Calculated properties

Compound	Symmetry	Case	Method	Volume [Å³ per atom]
C$_2$INO	P-1	under an applied pressure of 8 GPa	PET-OMat-S+D3(BJ) (machine-learned potential)	14
AlY$_2$N$_3$	Immm	+0.8% biaxial strain parallel to (010)	DFT-r2SCAN	13
Co3NiSi8	Pm-3m	+3% biaxial strain in the (110) plane	DFT-PBEsol	13
RhTaTi$_2$	P4/mmm	-	DFT-PBEsol	16